compound	symmetry	case	method	300 K Seebeck coefficient when doped to 1e+18 carriers per cubic centimeter [μV/K]	300 K Seebeck coefficient when doped to 1e+19 carriers per cubic centimeter [μV/K]	300 K Seebeck coefficient when doped to 1e+20 carriers per cubic centimeter [μV/K]	300 K Seebeck coefficient when doped to 1e+21 carriers per cubic centimeter [μV/K]
Cu2ZnSiTe2S2	C2	electrons	HSE06 + spin-orbit coupling	-323	-173	-78	-31
Ca2Nb2O7	Cmc21	electrons	HSE06 + spin-orbit coupling	-620	-422	-232	-76
HoNbO4	C2/c	holes	HSE06	614	416	227	96
BaSr5S6	No. 12	electrons	HSE06 + spin-orbit coupling	-495	-299	-125	-28